First-principles data

At the HSE06 on r2SCAN+rVV10 geometries level, polar orthorhombic ZrO2 (space group 29) with cation-site Ba at 6.25% and compensating O vacancies on 3.12% of the O sublattice ((111) film under -2% biaxial strain, one quasirandom Zr30Ba2O62 supercell, lowest of the unconstrained polarization-reversal paths found, 32 f.u. reversed) (remark: not checked against measurements; the path passes a structure below both polar states) shows a barrier height for polarization switching of 24.8 meV per formula unit.
At the LAK on r2SCAN geometries level, an O atom (bonded to 3 Ga; 3.88 Å from the defect) at an O vacancy holding two H (charge +2; as one H on metal and a hydroxyl; the missing O was bonded to 2 In, 1 Ga and 1 Zn; nearest metals Zn at 2.0 Å, In at 2.2 Å, In at 2.3 Å, Ga at 2.5 Å and In at 3.4 Å) in amorphous 1:2:1 indium-gallium-zinc oxide (remark: such values missed their lab check; a learned potential made the glass) shows a nuclear quadrupole coupling constant C_Q of ¹⁷O of 3.92 MHz.
According to harmonic transition-state theory on r2SCAN+rVV10//rev-vdW-DF2, the reaction SiH3CH3* → CH3* + SiH3* on Si-terminated MnP-type RhSi(011) (axes b < a < c) precovered with 8.8 Cl per nm² (1.58 nm² surface supercell) (remark: the same calculation in rev-vdW-DF2 missed its lab check on clean surfaces' barriers; the saddle has no imaginary mode on a rigid slab) has a log10(k_rev/s⁻¹) at 300 °C, per site at unit coverages of 1.5 and a log10 of the reactive uptake coefficient at 300 °C, excluding site blocking by the layer of -8.9.
According to r2SCAN+rVV10//rev-vdW-DF2, the reaction Cu(cod)* → Cu* + cod* on Al/Cu-terminated θ-CuAl2(101) (cod: 1,5-cyclooctadiene) (remark: the same calculation in rev-vdW-DF2 missed its lab check; the saddle has no imaginary mode on a rigid slab; an earlier saddle may be higher) has a forward activation barrier from the adsorbed reactant of 0.15 eV.
At the DD-PBE0 on HSE06 geometries level, an Y atom occupying an Al lattice site next to a Cl atom occupying an O lattice site in sapphire (Al2O3) (charge 0, spin 1/2, about C1 symmetry, nucleus: O with 3 Al at 1.83 to 1.97 Å and 1 Y at 2.35 Å, 2.35 Å from the atom with the most spin) (remark: this charge is never the stable one) shows an isotropic hyperfine parameter a for ¹⁷O of -10.9 MHz, an electron–nuclear dipolar coupling constant T for ¹⁷O (A∥ = A_iso + 2T) of -2.26 MHz, a quadrupolar coupling constant χ of oxygen-17 of 2.98 MHz and a spin-up minus spin-down electron count in the atom's Voronoi cell of 0.038 electrons.
At the LAK on r2SCAN geometries level, a Zn atom (bonded to 4 O; 2.27 Å from the defect) at interstitial H (charge -1; as a hydroxyl; nearest metals Zn at 2.3 Å, Zn at 2.4 Å, Zn at 2.5 Å, In at 2.9 Å and Zn at 2.9 Å) in amorphous 5:1:6 indium-gallium-zinc oxide (remark: such values missed their lab check; a learned potential made the glass; it may ionize in a larger cell; metals trap two of the electrons, and in HSE06 such forms are almost never as stable as charge +1; includes a lasting rearrangement of the glass) shows a ⁶⁷Zn quadrupolar coupling constant C_Q of 8.4 MHz.
At the DFT-PBEsol level, Zr-doped rock-salt MgO with 2 Mg vacancies (2 Zr for Mg in 16 formula units) (most stable configuration found, cell and ions fully relaxed, C2/m symmetry) (remark: not checked against measurements) shows a lowest Γ-point optical phonon frequency (30-atom cell, no LO-TO splitting) of 157 cm-1 and a frequency of the hardest optical Γ mode in the 30-atom cell with no LO-TO correction of 701 cm-1.
According to DFT-r2SCAN, a Ga atom (bonded to 4 O; 2.93 Å from the defect) at an O vacancy holding two H (charge +2; as one H on metal and a hydroxyl; the missing O was bonded to 1 In, 1 Ga and 2 Zn; nearest metals Zn at 1.9 Å, Zn at 2.0 Å, Ga at 2.2 Å, In at 2.4 Å and Ga at 3.5 Å) in amorphous 1:4:1 indium-gallium-zinc oxide (remark: not checked against measurements; a learned potential made the glass; the structure isn't a minimum in HSE06; without the cell's charged background, about 0.2 eV higher per unit of positive charge; with the core hole its sign may differ) has a Ga 1s BE shift (initial state only) vs. mean Ga BE of the defect-free film of 0.33 eV and an initial-state contribution to the Ga 1s binding energy shift, referenced to the same atom with no defect present of 0.01 eV.
At the rev-vdW-DF2//r2SCAN+rVV10 level, the reaction Zr* + 4 F* + 3 HNMe2(g) → Zr vacancy + ZrF(NMe2)3(g) + 3 HF(g) at a top Zr atom (originally bonded to 6 F; already out on the surface, 6.4 Å from its lattice site) on m-ZrO2(-111) fluorinated to 18.0 F per nm² (1.33 nm² supercell with the surface rebuilt) (remark: r2SCAN+rVV10 missed its lab check on which materials etch; the last uptake includes an O atom's return to its site; the surface has many rebuilt forms, and lower ones may exist; the surface is metastable, as it has a lower form) shows an overall reaction energy per atom removed of 5.41 eV.
According to harmonic transition-state theory on rev-vdW-DF2, the reaction CO2* → CO* + O* on Ru/Si-terminated CsCl-type RuSi(110) precovered with 6.2 CO per nm² (0.97 nm² cell) (remark: this method missed its lab check on clean surfaces' barriers) has a log10 k_fwd (s⁻¹) at 200 °C of 8.6, a log10 k_fwd (s⁻¹) at 300 °C of 9.0, a log10 k_fwd (s⁻¹) at 400 °C of 9.3 and a log10(k_rev/s⁻¹) at 300 °C, per site at unit coverages of 3.2.
According to ωB97M-V/C-PCM//B3LYP-D4, the aqueous cleavage of the Si-Ge bond of SiH(OH)2-GeH3 (a cluster model of SiGe) by water (helped by H3PO4) (3 further explicit waters, etchant at 1 mol/L, associative path) (remark: this method missed its lab check) has a free energy of the pre-reaction complex with respect to the isolated reactants at 25 °C of 23.7 kJ/mol, a ΔG(INT1, adduct) at 25 °C relative to separated reactants of 81.7 kJ/mol, a Gibbs free energy of TS2 (Si–Ge bond cleavage) relative to the separated reactants at 25 °C of 85.3 kJ/mol, a free energy of intermediate 2, with the bond cleaved and a new group on the centre, relative to the isolated reactants at 25 °C of 66.7 kJ/mol and a ΔG of the product complex vs. separated reactants (25 °C) of -83.2 kJ/mol.
According to DFT-r2SCAN, a Zn atom (bonded to 4 O; 3.01 Å from the defect) at an O vacancy with one H 4.0 Å away (charge +1; as H on metal; the missing O was bonded to 1 In and 2 Zn; the metals nearest to the vacant site are Zn at 1.8 Å, In at 2.2 Å, Zn at 2.3 Å, In at 2.8 Å and Ga at 3.1 Å) in amorphous InGaZnO4 generated with a cooling rate of 270 K/ps (remark: not checked against measurements; a learned potential made the glass; includes a lasting rearrangement of the glass; without the cell's charged background, about 0.2 eV higher per unit of positive charge; with the core hole its sign may differ) has a Zn 1s BE shift (initial state only) vs. mean Zn BE of the defect-free film of -0.02 eV and an initial-state contribution to the Zn 1s binding energy shift, referenced to the same atom with no defect present of 0.20 eV.
According to harmonic transition-state theory on r2SCAN+rVV10//rev-vdW-DF2, the reaction SiH3CH3* → SiH2CH3* + H* on Si-terminated CoSi2(111) precovered with 3.4 (EtCp) per nm² (1.49 nm² cell) (remark: the same calculation in rev-vdW-DF2 missed its lab check on clean surfaces' barriers; the layer has a lower arrangement that the search missed; the barrier may be too high, as the path starts above the reactants' lowest state) has a log10 k_fwd (s⁻¹) at 200 °C of -3.3, a log10 k_fwd (s⁻¹) at 300 °C of -0.8, a log10 k_fwd (s⁻¹) at 400 °C of 1.0 and a log10 of the reactive uptake coefficient at 300 °C, excluding site blocking by the layer of -13.2.
At the HISS level, interstitial H near the interface of amorphous Al2O3 on SnO(001) (0.2 Å into SnO from interface 1, bonded to 1 O in charge state +1 and to 1 Sn in charge state -1) (remark: one site in one model; one charge is only metastable; the same calculation in HSE06 missed its lab check) shows a (+1/0) charge transition level above the VBM of SnO of 1.93 eV, a (+1/-1) charge transition level above the VBM of SnO of 0.70 eV and a (0/-1) charge transition level above the VBM of SnO of -0.52 eV.
According to DFT-r2SCAN, ZrN (space group Fm-3m) (in compression along [100], other stresses relaxed) (remark: past the first instability in r2SCAN) has a compressive Cauchy stress at a compressive strain of 23.5% of 359.6 GPa, a compressive Cauchy stress at a compressive strain of 24% of 357.8 GPa, a compressive Cauchy stress at a compressive strain of 24.7% of 356.9 GPa and a compressive Cauchy stress at a compressive strain of 25% of 344.4 GPa.
According to HSE06 on r2SCAN geometries, Y interstitial in a-ZrO2 (defect charge +3, EF at mid-gap, mean over cells (lowest-energy site in each)) (remark: not checked against measurements; a learned potential made the glass) has a formation energy with μ_Y set to the energy of an isolated Y atom of -10.80 eV.
At the DFT-r2SCAN level, an O atom (bonded to 2 Ga and 1 Zn; 3.17 Å from the defect) at an O vacancy (charge +2; the missing O was bonded to 3 Ga; nearest metals Ga at 2.0 Å, Ga at 2.5 Å, Ga at 3.1 Å, Ga at 3.5 Å and Ga at 3.5 Å) in amorphous gallium-zinc oxide (2:1 Ga:Zn) (remark: not checked against measurements; a learned potential made the glass; without the cell's charged background, about 0.2 eV higher per unit of positive charge; with the core hole its sign may differ) shows an O 1s BE shift (initial state only) vs. mean O BE of the defect-free film of 0.20 eV and an initial-state contribution to the O 1s binding energy shift, referenced to the same atom with no defect present of -0.07 eV.
According to DFT-r2SCAN, an O atom (bonded to 3 In and 1 Zn; 3.97 Å from the defect) at an O vacancy holding two H (charge 0; as two H on metals; the missing O was bonded to 2 In, 1 Ga and 1 Zn; nearest metals Zn at 2.1 Å, Ga at 2.1 Å, In at 2.2 Å, In at 2.3 Å and In at 3.4 Å) in amorphous 5:1:3 indium-gallium-zinc oxide (remark: not checked against measurements; a learned potential made the glass; with the core hole its sign may differ) has an O 1s BE shift (initial state only) vs. mean O BE of the defect-free film of -0.17 eV and an initial-state contribution to the O 1s binding energy shift, referenced to the same atom with no defect present of -0.01 eV.
According to DFT-HSE06, Ca on Ga's site next to Mn on Ga's site in wurtzite GaN (space group P63mc) (charge +1, spin 1, about Cs symmetry, nucleus: Ca with 4 N at 2.21 to 2.29 Å, part of the defect, 3.18 Å from the atom with the most spin) has a quadrupole coupling constant e²qQ/h of ⁴³Ca of -2.14 MHz, an EFG asymmetry parameter η of 0.03, a spin-up minus spin-down electron count in the atom's Voronoi cell of 0.004 electrons, an atomic s spin population ρs (PAW sphere) of 0.002 electrons and a d contribution to the site's PAW-sphere spin magnetisation of 0.002 electrons.
According to CCSD(T)//ωB97X-D3(BJ), the gas-phase protolysis GaF2I + HI → GaFI2 + HF (remark: the same calculation in ωB97M-V missed its lab check on activation energies; its basis overbinds saddles with such heavy atoms, so the barrier is probably too low) has a ΔH‡(298 K) relative to separated reactants on the singlet surface of -16.4 kJ/mol.
At the r2SCAN on HSE06 geometries level, Li on Al's site next to S on N's site in wurtzite AlN (space group P63mc) (charge +1, spin 1, about Cs symmetry, nucleus: Li with 4 N at 1.87 to 2.34 Å, 1 S at 2.27 Å and 1 Al at 2.55 Å, part of the defect, 2.1 Å from the atom with the most spin) shows an a_iso(⁷Li) of 8.85 MHz, a ⁷Li dipolar hyperfine coupling T (A∥ = a_iso + 2T) of 1.93 MHz, an e²qQ/h for ⁷Li of 0.30 MHz and a spin-up minus spin-down electron count in the atom's Voronoi cell of 0.056 electrons.
According to RPBE//r2SCAN+rVV10, the removal of one surface atom as AsCl3(g) on In0.5Ga0.5As(110) surface carrying 8.2 adsorbed chlorine atoms per nm², with no adsorbates beforehand (surface unit cell of 1.46 nm²) (remark: not checked against measurements; a rebuilt layer, which a real surface needn't reach; an upper bound; the alloy is an ordered stand-in) has an E_removal (easiest site found, any ligands from the surface) of 1.07 eV.
At the DFT-HSE06 level, an interstitial H atom next to a Si atom occupying a La lattice site in hexagonal La2O3 (charge +1, spin 1/2, about C1 symmetry, nucleus: La with 7 O at 2.34 to 2.80 Å, 3.85 Å from the atom with the most spin) (remark: this charge is never the stable one; probably depends on the cell's size) shows a spin-up minus spin-down electron count in the atom's Voronoi cell of 0.005 electrons, a d contribution to the site's PAW-sphere spin magnetisation of 0.003 electrons and a f-orbital spin population in the atom's PAW sphere of 0.002 electrons.
At the HSE06 on r2SCAN geometries level, a Ga atom (bonded to 4 O; 3.88 Å from the defect) at interstitial H (charge -1; as a hydroxyl; nearest metals Ga at 2.3 Å, Zn at 2.4 Å, Ga at 2.6 Å, Ga at 3.1 Å and Zn at 3.2 Å) in amorphous gallium-zinc oxide (5:1 Ga:Zn) (remark: such values missed their lab check; a learned potential made the glass; metals trap two of the electrons) shows a gallium-71 quadrupolar coupling C_Q of 16.7 MHz.